Simulation summary

3C polytype of SiC containing 10^20.4 Al dopant atoms/cm³ after 2200 °C growth in a 10^−1 bar hydrogen ambient with anion share 0.5 followed by annealing at 1200 °C by VASP (PBEsol with hybrid band edges) (remark: hydrogen from H2 or its compound with the anion, whichever gives it the lower chemical potential) -> log₁₀(p/cm⁻³) 20.35, acceptor ionization energy EA 0.0839 eV, supersaturation Δμ 0.206 eV
GaP:Zn ([Zn] = 10^17 cm⁻³, growth temperature 900 °C, anion share 0) by VASP (PBEsol with hybrid band edges) -> log₁₀(p/cm⁻³) 16.97, acceptor ionization energy EA 0.0451 eV, log₁₀(compensating charge density/cm⁻³) 12.59, log10 of the solubility limit in cm⁻³ 18.71, supersaturation Δμ -0.768 eV
800 °C-grown Ge with 10^20.12/cm³ Ga doping by HSE (25% exact exchange in Si, 33% in Ge) defect energies in mass action -> log₁₀(p/cm⁻³) 20.12, supersaturation Δμ -0.361 eV
CuAlO2 (dopant: Mg, doping density: 10^19.6/cm³, growth: 350 °C at anion share 1 and Cu share 1) by our DFT code (r2SCAN) -> log₁₀(p/cm⁻³) 17.10, acceptor ionization energy EA 0.541 eV, supersaturation Δμ -0.364 eV
solid solution of 10 mol% GaAs in GaSb, Zn-doped at a level of 10^18.85 cm⁻³, grown under hydrogen (10^−1 bar, 500 °C, anion share 0.7) and thermally annealed at 400 °C by VASP (PBEsol with hybrid band edges) -> log₁₀(p/cm⁻³) 18.85, acceptor ionization energy EA 0.0118 eV, log₁₀(compensating charge density/cm⁻³) 13.99, supersaturation Δμ -0.486 eV
ZnTe with 11% ZnSe, doped with 10^17.3 cm⁻³ Li and 10^20.2 cm⁻³ Al, grown at 1000 °C with anion share 0.8 by VASP (PBEsol) -> log₁₀(p/cm⁻³) 19.12, acceptor ionization energy EA 0.0488 eV, log10 of the solubility limit in cm⁻³ 21.12, supersaturation Δμ -0.186 eV
Al-doped 4H-SiC (10^19.55 cm⁻³) grown at 1200 °C with an anion share of 1 by VASP (PBEsol with hybrid band edges) -> log₁₀(p/cm⁻³) 16.79, log₁₀(compensating charge density/cm⁻³) 17.49, supersaturation Δμ 0.514 eV
Ge with 50% Si, doped with 10^17.1 cm⁻³ Ga, grown at 475 °C by VASP (PBEsol) -> log₁₀(p/cm⁻³) 18.16, supersaturation Δμ -0.648 eV